At the GGA-PBEsol level, the band of the antisymmetric C-H stretch of CH3 bonded to O (2 modes per cell) at the reacting site after the step O-H* + SiMe3(OMe) → O-SiMe2(OMe)* + CH4 on amorphous SiO2 with 4.1 OH per nm² (1.5 nm² cell) (remark: one small patch, and a learned potential made the glass; the product may have lower forms) shows a mean length of the stretching bonds of 1.103 Å.
At the ωB97M-V/C-PCM//B3LYP-D4 level, the reaction H$_{3}$PO$_{4}$ + In(OH)$_{2}$(OInCl$_{2}$(H$_{2}$O))(H$_{2}$O) ⟶ P(O)(OH)$_{2}$(OInCl$_{2}$(H$_{2}$O)) + In(OH)$_{3}$(H$_{2}$O) (aqueous) (purely implicit solvation in pure water, undissociated molecules at 1 M) (remark: checked against only a few measurements) shows a Gibbs energy of reaction at 25 °C of 4.7 kJ/mol.
At the r²SCAN level, an O vacancy with added H and OH near the interface of SiO2 on Si(001) (model 3) (d$_{int}$ = 0.3 Å (in Si, from interface #1)) (remark: one site in one model; a lower structure may be missing; not checked against measurements) shows a passivation reaction energy (negative if exothermic) exchanging atoms with H2 molecules and O2 molecules (Fermi level at mid-gap of Si) of -3.83 eV and a passivation reaction energy (negative if exothermic) from H2O (Fermi level at mid-gap of Si) of -1.35 eV.
According to r2SCAN with HSE06 band edges, Mn$_{Hf}$ in HfZrO$_{4}$ (space group #2) (atomically ordered alloy) (remark: less sure for a partly filled d or f shell; the host's gap may be too narrow; this method missed its lab check) has a transition level above valence band (0/-1) of 2.37 eV, a transition level below conduction band (0/-1) of 3.01 eV, a transition level above valence band (-1/-2) of 3.01 eV and a transition level below conduction band (-1/-2) of 2.37 eV.
According to DLPNO-CCSD(T)/CBS//B3LYP-D4 plus ωB97M-V/SMD solvation, Si–Si bond rupture in aqueous medium with HF as the etching species (silicon represented by the cluster SiH$_{2}$(SiH$_{3}$)–SiH$_{3}$) (extra explicit H2O: 4, etchant: 1 mol/L, pathway: direct, no adduct) (remark: this method missed its lab check) has a Gibbs energy barrier at 25 °C (largest rise from the reactants or any minimum reached first) of 122.0 kJ/mol and a log10 of the Eyring rate per bond in s⁻¹ (25 °C, 1 mol/L of etchant) of -8.6.
According to RPBE on rescaled rev-vdW-DF2 geometries, S adsorbed on Sc-terminated ScSi(010) (with c < a < b, 1.7 sulfur atoms per square nanometre, most stable binding site) (remark: the same calculation in rev-vdW-DF2 missed its lab check on pure metals) has an adsorption energy (S taken from gaseous H2S minus H2, negative if exothermic) of -1.78 eV.
According to rev-vdW-DF2 on r2SCAN+rVV10 geometries, one NH3 molecule in amorphous-phase GeO$_{2}$ (at one cell's bottleneck, in a ring of 11 Ge and 11 O atoms, centred 1.67 Å from the nearest atom of the undisturbed glass, closest contact H to O 2.16 Å) (remark: not checked against measurements; a learned potential made the glass; a lower path may be missing) has a barrier to permeation (highest point of the easiest path through the glass, relative to the free gas) of 0.03 eV and a barrier to diffusion (highest point of the easiest path through the glass, relative to the lowest site) of 1.31 eV.
At the optB86b-vdW on r2SCAN geometries level, K diffusion via vacancies in Al$_{3}$Sc (space group #221) (on the Al sublattice, in a pair with one Al vacancy) (remark: not checked against measurements; activation energies built on it missed their lab check) shows a migration barrier (in all three dimensions) of 1.64 eV and a top of the highest hop in which the guest moves (above the lowest guest-vacancy pair) of 1.64 eV.
According to binary-encounter-Bethe (BEB) theory on Hartree-Fock orbitals with an ωB97M-V threshold, gaseous MgCl(NEtMe) (name: chloro(ethylmethylamido)magnesium) (remark: this method missed its lab check) has a peak total electron-impact ionization cross section of 16.2 Å².
At the DFT-LDA level, (Hf, C)-codoped Al$_{0.75}$Sc$_{0.25}$N in the layered hexagonal structure (buckling fixed at zero, 2.08% cation and 2.08% anion substitution, respectively) (fully relaxed Al$_{35}$Sc$_{12}$HfCN$_{47}$ supercell, one special quasi-random structure) (remark: not checked against measurements) shows a lattice constant a of 3.386 Å and a lattice constant c of 4.222 Å.
At the ωB97M-V/SMD//B3LYP-D4 with no outer waters level, the [Ce(NCS)(H$_{2}$O)$_{7}$]2+ cation in aqueous media (dodecahedral, doublet, ligand bound by 1 N; ligand, in any protonation state: thiocyanate) shows an intrinsic atomic orbital charge on Ce of 1.51 e, an intrinsic atomic orbital charge on the NCS ligand of -0.71 e, a mean intrinsic atomic orbital charge per water ligand of 0.17 e, an intrinsic atomic orbital charge on the most positive H of 0.432 e and a spin population on Ce of 1.01.
At the r2SCAN molecular dynamics level, one impact of a neutral 25 eV Ar atom on (001)-oriented hydroxylated monoclinic HfO$_{2}$ with 7.6 bridging OH per nm² (incident along the normal, aimed at a point 0.1 Å from the highest Hf atom, on a line that passes 1.83 Å from O at the top and 1.78 Å from O 0.3 Å below the top, slab at 0 K, depths below the host's highest atom, negative above it) (remark: one trajectory, not a mean) shows a distance from the projectile to its nearest atom (at 1.2 fs) of 3.54 Å, a distance from the projectile to its nearest atom (at 7.1 fs) of 3.07 Å, a distance from the projectile to its nearest atom (at 13 fs) of 2.64 Å, a distance from the projectile to its nearest atom (at 18.9 fs) of 2.25 Å, a distance from the projectile to its nearest atom (at 26.3 fs) of 1.77 Å and a distance from the projectile to its nearest atom (at 30.5 fs) of 1.60 Å.